DFT results

compound & symmetry & case & functional & remark & result \\
\hline
CdZn$_{2}$Se$_{3}$ (cadmium zinc selenide) & P3m1, trigonal & cadmium-site copper (site 2 of 2), 1 out of 6 & PBE & doubtful: the moment doesn't fit the electron count, so bands are partly filled on this k-mesh & net spin moment of the cell 0.544 μB; largest spin moment on one atom 0.166 μB \\
S$_{4}$SeZn$_{5}$ & R3m, rhombohedral & zinc-site lithium (site 2 of 5), doped with 5% lithium & PBE & doubtful: the moment doesn't fit the electron count, so bands are partly filled on this k-mesh & net spin moment of the cell 0.556 μB; largest spin moment on one atom 0.077 μB \\
Mo$_{3}$SnS$_{8}$ (molybdenum tin sulfide) & P-6m2, hexagonal & molybdenum-site rhenium (site 2 of 2), doped with 16.7% rhenium & rev-vdW-DF2 & doubtful & net spin moment of the cell 0.350 μB; largest spin moment on one atom 0.322 μB \\
Sr3CuFe2O6 & P4/mmm & neutral O interstitial, 48-atom cell & PBEsol & doubtful & net spin moment of the cell 26.7 μB \\
Ge$_{3}$N$_{8}$Zr$_{3}$ & R3, rhombohedral & zirconium-site scandium, 1 out of 6 & PBEsol & - & net spin moment of the cell 0.999 μB; largest spin moment on one atom 0.305 μB \\
CuPt-ordered GaAlAs2 & R3m & neutral As interstitial, 28-atom cell & PBEsol & doubtful: the moment doesn't fit the electron count, so bands are partly filled on this k-mesh & net spin moment of the cell 0.853 μB; largest spin moment on one atom 0.102 μB \\
α-Ge$_{3}$N$_{4}$ & - & neutral germanium vacancy defect (site 2 of 2), calculated in a cell of 28 atoms & r2SCAN & - & net spin moment of the cell 4 μB \\
willemite-II N$_{4}$Si$_{3}$ & - & silicon-site indium, 1 out of 12 & r2SCAN+rVV10 & - & net spin moment of the cell 1 μB; largest spin moment on one atom 0.090 μB \\
Hf2PtNiGe2 & P-4m2 & neutral Pt-on-Hf antisite, 24-atom cell & PBE & - & net spin moment of the cell 0.001 μB; largest spin moment on one atom 0.000 μB \\
ClFeO & P2/c, monoclinic & iron-site tin, 1 out of 12 & rev-vdW-DF2 & doubtful: the moment doesn't fit the electron count, so bands are partly filled on this k-mesh & net spin moment of the cell 4.359 μB; largest spin moment on one atom 3.654 μB \\
hexagonal CdS & - & neutral cadmium vacancy defect, calculated in a cell of 36 atoms & r2SCAN & doubtful: the moment doesn't fit the electron count, so bands are partly filled on this k-mesh & net spin moment of the cell 1.25 μB; largest spin moment on one atom 0.158 μB \\
Mo2S2SeTe & P3m1 & Bi substituting for Se, 1 in 4 & HSEsol & doubtful & net spin moment of the cell 0.000 μB; largest spin moment on one atom 0.000 μB \\
GeLi$_{6}$MoO$_{8}$ & P2, monoclinic & oxygen-site fluorine (next to 5 Li and 1 Mo), doped with 12.5% fluorine & LAK & - & net spin moment of the cell 1 μB; largest spin moment on one atom 0.843 μB \\
HfSiC2 & R3m & As substituting for C (next to 1 Hf and 3 Si), 1 in 14 & LDA & doubtful & net spin moment of the cell 0.477 μB; largest spin moment on one atom 0.031 μB \\
LiF & Fm-3m & Zn substituting for Li, 1 in 27 & r2SCAN & - & net spin moment of the cell 1 μB; largest spin moment on one atom 0.230 μB \\
NiFe intermetallic & Cmmm, orthorhombic & iron-site ruthenium (site 1 of 2), 1 out of 18 & PBE & doubtful & net spin moment of the cell 57.64 μB \\
H2CdO2 & P-3m1 & neutral Cd vacancy, 30-atom cell & r2SCAN+D3(BJ) & - & net spin moment of the cell 2 μB; largest spin moment on one atom 0.262 μB \\
Sr$_{6}$GaN$_{5}$ (strontium gallium nitride) & P6$_{3}$/mcm, hexagonal & neutral strontium vacancy defect, calculated in a cell of 24 atoms & WC & - & net spin moment of the cell 1.999 μB; largest spin moment on one atom 0.490 μB \\
rutile O$_{2}$Sn & P4$_{2}$/mnm, tetragonal & neutral tin vacancy defect, calculated in a cell of 24 atoms & SCAN & - & net spin moment of the cell 4 μB; largest spin moment on one atom 0.536 μB \\
As$_{6}$In$_{7}$Sb & I-4m2, tetragonal & neutral indium vacancy defect (site 4 of 4), calculated in a cell of 28 atoms & r2SCAN & doubtful & net spin moment of the cell 0.427 μB; largest spin moment on one atom 0.042 μB \\
K$_{3}$NbO$_{8}$ (potassium niobium oxide) & I-42m, tetragonal & neutral potassium vacancy defect (12-fold site), calculated in a cell of 24 atoms & PBEsol & - & net spin moment of the cell 1 μB; largest spin moment on one atom 0.079 μB \\
S & P3$_{2}$21, trigonal & antimony at a substitutional site, 1 out of 27 & LDA & - & net spin moment of the cell 1 μB; largest spin moment on one atom 0.280 μB \\
Hf$_{3}$S$_{4}$Se$_{2}$ & P3m1, trigonal & neutral selenium vacancy defect (site 1 of 2), calculated in a cell of 36 atoms & SCAN & doubtful: the moment doesn't fit the electron count, so bands are partly filled on this k-mesh & net spin moment of the cell 1.688 μB; largest spin moment on one atom 0.257 μB \\
In$_{2}$GaAlO$_{6}$ (indium gallium aluminum oxide) & R3, rhombohedral & neutral indium vacancy defect (site 2 of 2), calculated in a cell of 40 atoms & LDA & - & net spin moment of the cell 3 μB; largest spin moment on one atom 0.481 μB \\
CsLi$_{3}$S$_{2}$ (cesium lithium sulfide) & P-3m1, trigonal & sulfur-site arsenic, 1 out of 12 & SCAN & - & net spin moment of the cell 1 μB; largest spin moment on one atom 0.285 μB \\
Ge$_{3}$N$_{8}$Si$_{3}$ & Pm, monoclinic & neutral germanium vacancy defect (site 1 of 3), calculated in a cell of 28 atoms & TPSS & - & net spin moment of the cell 3.999 μB; largest spin moment on one atom 0.685 μB \\
cubic Br$_{6}$Cs$_{2}$Sn & - & neutral bromine vacancy defect, calculated in a cell of 36 atoms & PBE & doubtful: the moment doesn't fit the electron count, so bands are partly filled on this k-mesh & net spin moment of the cell 0.750 μB; largest spin moment on one atom 0.265 μB \\
YAl$_{3}$O$_{6}$ (yttrium aluminum oxide) & C2/m, monoclinic & neutral aluminum vacancy defect (5-fold site), calculated in a cell of 30 atoms & PBE & doubtful & net spin moment of the cell 0.060 μB; largest spin moment on one atom 0.037 μB \\
SnGeS3Se & P1 & Cl substituting for S (site 1 of 3), 1 in 18 & LDA & - & net spin moment of the cell 1 μB; largest spin moment on one atom 0.383 μB \\
WMo3S2Se6 & Cm & Bi substituting for Mo (site 1 of 3), 1 in 6 & HSE06 & doubtful & net spin moment of the cell 1 μB \\
ε-FeSi & P213 & neutral Li interstitial, 32-atom cell & PBE & - & net spin moment of the cell 0.999 μB; largest spin moment on one atom 0.175 μB \\
Sc$_{5}$In$_{2}$N$_{7}$ (scandium indium nitride) & R-3m, rhombohedral & scandium-site titanium (site 1 of 3), doped with 20% titanium & r2SCAN & doubtful & net spin moment of the cell 0.111 μB; largest spin moment on one atom 0.082 μB \\